r²SCAN gives Rh₅PtGa₄ (space group No. 123) a magnetic moment of 0.1 μB/atom.